We ran ωB97M-V//r²SCAN+rVV10 on the etch step *In + *PH + HF(g) + H2O(g) → *In-F + *PH-H + H2O(g) (HF splitting its H-F bond over In and PH, with H2O as the proton's relay) on InP(100)-(2×2), ending in P dimers with one H each (1.39 nm² cell) (remark: not checked against measurements) and found that its activation barrier (from the adsorbed state) is 1.05 eV, its transition-state energy (relative to the separated reactants) is 0.07 eV and its reverse barrier (from the adsorbed products) is 1.13 eV.

When the etch step (*Si)3SiH + MeOH(g) → (*Si)3Si(OCH3) + H2(g) (MeOH replacing H) on Si(111) with a full layer of H, one on each top Si atom (surface area of 1.15 nm² per cell) is calculated with ωB97M-V//r²SCAN+rVV10 with a CCSD(T) cluster correction (remark: r2SCAN+rVV10 missed its lab check on barriers), the activation barrier (from the adsorbed state) is 1.70 eV, the transition-state energy (relative to the separated reactants) is 1.49 eV, the reverse barrier (from the adsorbed products) is 2.24 eV and the overall barrier (largest rise from any state to a later one, desorption included) is 1.70 eV.

When the reaction O-H* + MoOF4 → O-MoOF3* + HF on SiOCH, modeled as methylated amorphous SiO$_{2}$ with 2.8 Si-CH$_{3}$ and 1.4 OH per nm² (A = 1.45 nm² per cell) is calculated with HSE06-D3(BJ)//r²SCAN+rVV10 (remark: r2SCAN+rVV10 missed its lab check on barriers; one patch of a glass that a learned potential made; the slab may have a lower form), the activation barrier (from the adsorbed state) is 0.81 eV and the transition-state energy (relative to the separated reactants) is -0.05 eV.

When the reaction EtSH → C2H5S* + H* (by C-H scission; EtSH = ethanethiol) on W(110) (clean surface) (A = 1.13 nm² per cell) is calculated with rev-vdW-DF2//r²SCAN+rVV10 (remark: r2SCAN+rVV10 missed its lab check on barriers), the activation barrier (from the adsorbed state) is 0.68 eV and the transition-state energy (relative to the separated reactants) is -1.06 eV.

When the reaction Ga(CH3)2* → GaCH3* + CH3* (decomposition of an adsorbed fragment; the group's CH3 moves to a surface Ga atom that is two bonds from its site, and its Ga atom bonds to a surface As atom that is bonded to its site) at a threefold atom at the trench's edge and the dimer atom that it bears (Ga-CH3 and As-Ga(CH3)2) on otherwise clean GaAs(001)-β2(2×4) (2.55 nm² cell) is calculated with ωB97M-V//r²SCAN+rVV10 (remark: r2SCAN+rVV10 missed its lab check on barriers; the surface rearranged as it relaxed), the activation barrier is 1.30 eV and the reverse barrier is 0.90 eV.

We ran RPBE//r²SCAN+rVV10 on the etch step HF(g) → F (on 1 W) + H (on 3 W) (HF breaking its H-F bond) on bare WC(0001), ending in W (surface area of 0.88 nm² per cell) (remark: not checked against measurements) and found that its activation barrier (from the adsorbed state) is 0.12 eV, its transition-state energy (relative to the separated reactants) is 0.07 eV and its reverse barrier is 1.52 eV.

We ran r²SCAN+rVV10 on the etch step HF(g) → F (on 3 Ti) + H (on 3 Ti) (HF breaking its H-F bond) on bare Ti(0001) (1.19 nm² cell) (remark: not checked against measurements; no saddle was found; r2SCAN+rVV10's magnetism here may be an artefact) and found that its activation barrier (from the start of the path) is 0.00 eV.

When the reaction N-H* + RuCp2 → N-Ru(C5H5)* + CpH (RuCp2 = bis(cyclopentadienyl)ruthenium) on amorphous Si3N4 with 4.3 NH2 and 4.3 NH per nm² (1.16 nm² cell) is calculated with rev-vdW-DF2//r²SCAN+rVV10 (remark: r2SCAN+rVV10 missed its lab check on barriers; its edge-sharing tetrahedra may be unusually reactive; one patch of a glass that a learned potential made; the slab has a lower form), the activation barrier (from the adsorbed state) is 2.42 eV and the transition-state energy (relative to the separated reactants) is 1.72 eV.

When the reaction Hf(NMe2)4 → Hf(NMe2)3* + NMe2* (Hf(NMe2)4 = tetrakis(dimethylamido)hafnium) at a full inhibitor layer of CF3COOH (bound by CF3COOH → C2O2F3* + ½ H2; 6.3 per nm²), less one molecule per cell, on Ru(0001) (clean surface) (A = 1.57 nm² per cell) is calculated with rev-vdW-DF2//r²SCAN+rVV10 (remark: not checked against measurements; the adsorbed precursor is ionized, so this holds only at about one per cell; the inhibitors move aside, over an unknown barrier), the activation barrier (from the adsorbed state) is 2.27 eV.

We ran r²SCAN+rVV10 on the reaction GeH4 → GeH3* + H* on amorphous HfO$_{2}$ with 6.7 OH/nm² (A = 1.19 nm² per cell) (remark: this method missed its lab check on barriers; one patch of a glass that a learned potential made) and found that its activation barrier (from the adsorbed state) is 1.38 eV and its transition-state energy (relative to the separated reactants) is 0.97 eV.

When the reaction SiH3CH3(g) → SiH2CH3* + H* (dissociative adsorption; SiH2CH3 goes to the Ge atom and H to the Si atom) at neighbouring atoms of two dimers in one row (bare Si and bare Ge) on bare Si(001)-2×1 surface (A = 2.36 nm² per surface cell) is calculated with HSE06-D3(BJ)//r²SCAN+rVV10 (remark: r2SCAN+rVV10 missed its lab check on barriers; a state with two lone dangling bonds may have a lower, spin-polarized form), the activation barrier (from the adsorbed state) is 0.62 eV, the transition-state energy (relative to the separated reactants) is -0.05 eV and the reverse barrier is 1.92 eV.

When the etch step *Zr + *OH + HF(g) → *Zr-F + H2O(g) (HF turning OH into H2O) on hydroxylated monoclinic ZrO$_{2}$($\bar{1}$11) with a bridging OH coverage of 4.5 per nm² (surface area of 1.33 nm² per cell) is calculated with r²SCAN+rVV10 (remark: not checked against measurements; no saddle was found; the barrier from the intact adsorbed state is unknown), the activation barrier (from the start of the path) is 0.00 eV and the overall barrier (largest rise from any state to a later one, desorption included) is 1.27 eV.

When the reaction O-H* + Ru(chd)(CO)3 → O-Ru(CO)3(chd·H)* (Ru(chd)(CO)3 = tricarbonyl(1,3-cyclohexadiene)ruthenium) on Cu2O(100) with 5.6 bridging OH per nm² (a model of copper's native oxide) (1.43 nm² cell) is calculated with r²SCAN+rVV10 (remark: this method missed its lab check on barriers; a lower path may exist), the activation barrier (from the adsorbed state) is 1.45 eV and the transition-state energy (relative to the separated reactants) is 0.66 eV.

We ran r²SCAN+rVV10 on the reaction MoO2Cl2 → MoO2Cl2* (between the inhibitors) at a full inhibitor layer of butylamine (bound by BuNH2 → C4H10N* + ½ H2; 5.9 per nm²) on Mo(110) (clean surface) (A = 1.54 nm² per cell) (remark: not checked against measurements; the adsorbed precursor is ionized, so this holds only at about one per cell; the inhibitors move aside, over an unknown barrier; the top may be a constrained point on the way into the layer) and found that its activation barrier (from the adsorbed state) is 1.97 eV.

When the reaction GaCl3(g) + H* → GaCl2* + HCl(g) (exchange with a surface group; the molecule's Cl atom bonds to the surface group's H atom, and the rest of the molecule stays on the surface) at a surface Ga atom on H-covered GaN(0001) (H on three top atoms in four, 1.05 nm² cell) is calculated with HSE06-D3(BJ)//r²SCAN+rVV10 (remark: not checked against measurements; a lower path may exist), the activation barrier (from the adsorbed state) is 1.62 eV, the transition-state energy (relative to the separated reactants) is -0.20 eV and the reverse barrier (from the adsorbed products) is 1.23 eV.

We ran optB88-vdW//r²SCAN+rVV10 on the reaction C6H6O3P* + H* → PhPO3H2 at a full inhibitor layer of phenylphosphonic acid (bound by PhPO3H2 + OH* → PC6H6O3* + H2O; 3.6 per nm²) on amorphous Al$_{2}$O$_{3}$ with 7.2 OH/nm² (A = 1.11 nm² per cell) (remark: r2SCAN+rVV10 missed its lab check on layers' densities and losses; one patch of a glass that a learned potential made; the saddle may be that of another motion; the slab has a lower form) and found that its activation barrier is 1.63 eV.

We ran r²SCAN+rVV10 on the reaction Si-H + H2S → Si-SH + H2 of one molecule with one Si-H bond in amorphous SiCN:H dielectric whose H atomic fraction is 39% (represented by Si$_{36}$N$_{22}$C$_{28}$H$_{54}$) (at the bond with the lowest TS energy found) (remark: barely checked against measurements; the glass is a bond-switching model; probably about 0.2 eV too low, to judge by coupled cluster on molecules) and found that its activation barrier (from the molecule's lowest state beside the bond) is 1.77 eV.

We ran rev-vdW-DF2//r²SCAN+rVV10 on the reaction CH3O3S* → CH3O2S* + O* at a full inhibitor layer of methanesulfonic acid (bound by MeSO3H → CH3SO3* + ½ H2; 5.4 per nm²) on Cu(111) (clean surface) (A = 1.48 nm² per cell) (remark: r2SCAN+rVV10 missed its lab check on layers' densities and losses; other bonds change too; the initial surface has a lower form) and found that its activation barrier is 1.47 eV.

When the etch step CHF3(g) → CHF2 (on 1 Si) + F (on 1 Si) (CHF3 breaking its C-F bond) on bare NiSi(010) surface, indexed in Pnma with b as the shortest axis (surface area of 1.13 nm² per cell) is calculated with rev-vdW-DF2//r²SCAN+rVV10 (remark: not checked against measurements; a structure isn't fully relaxed; the surface is metastable, as it has a lower form), the activation barrier (from the adsorbed state) is 0.75 eV, the transition-state energy (relative to the separated reactants) is 0.58 eV, the reverse barrier is 2.76 eV and the overall barrier (largest rise from any state to a later one) is 0.75 eV.

We ran r²SCAN+rVV10 on the reaction butanal → C4H7O* + H* (as an enolate) on amorphous TiO$_{2}$ with 4.1 OH/nm² (A = 1.46 nm² per cell) (remark: this method missed its lab check on barriers; one patch of a glass that a learned potential made) and found that its activation barrier (from the adsorbed state) is 1.06 eV and its transition-state energy (relative to the separated reactants) is -0.17 eV.

When the reaction [C2H3O2]* + Hf(NMe2)4 → NMe2* + [C2H3O2]Hf(NMe2)3* (Hf(NMe2)4 = tetrakis(dimethylamido)hafnium) at a full inhibitor layer of acetic acid (bound by AcOH → C2H3O2* + ½ H2; 5.6 per nm²) on bare TiN(100) (1.78 nm² cell) is calculated with optB88-vdW//r²SCAN+rVV10 (remark: not checked against measurements; from a constrained structure, not a true saddle; its electronic state is in doubt), the activation barrier (from the adsorbed state) is 3.39 eV.